Calculated properties

CdI2-type HfS₂, Cu_Hf defect, dopant-favourable growth limit, (Δμ_Cu, Δμ_Hf) = (-0.41, -5.1) eV with respect to the elements; r²SCAN+rVV10 with HSE06 band edges (remark: a lower state may be missing; not checked against measurements); E_form at the VBM (q = -2) 3.67 eV; E_form at the VBM (q = -3) 5.15 eV
MgZnSe₂ (magnesium zinc selenide) (P4̄m2), Sr_Mg defect, chemically ordered alloy, growth conditions giving the lowest formation energy, Δμ(Sr) = -3.08 eV, Δμ(Mg) = -1.29 eV with respect to elemental Sr and Mg; r²SCAN+rVV10 with HSE06 band edges (remark: not converged with the cell's size; not checked against measurements); E_form at the VBM (q = +2) 1.67 eV; E_form at the VBM (q = 0) 1.50 eV; defect formation energy with EF halfway between the VBM and CBM 1.50 eV
monoclinic As₂Se₃, Cr_As defect, Wyckoff site 4e with 3 Se neighbors at an average distance of 2.42 Å, under the growth conditions most favorable to the defect, Δμ_Cr = -1.8 eV and Δμ_As = 0 eV relative to the elemental phases; r²SCAN+rVV10 with HSE06 band edges (remark: not checked against measurements); E_form at the VBM (q = +1) 1.21 eV; E_form at the VBM (q = 0) 1.37 eV; E_form at the VBM (q = -1) 2.78 eV; E_form at the VBM (q = -2) 4.87 eV; defect formation energy with EF halfway between the VBM and CBM 1.37 eV
Si₂CN₄ (Aea2), Ir_C defect, atoms exchanged with reservoirs of the pure elements; hybrid DFT (HSE06) (remark: a hybrid suits this metal reservoir poorly; not checked against measurements); E_form at the VBM (q = -3) 17.43 eV; E_form at the VBM (q = -4) 23.01 eV